## Bi2 O8 W1 Zr1 in C2, (010) in-plane biaxial strain of +2.4%
DFT (PBE) results
theoretical band gap: 2.20 eV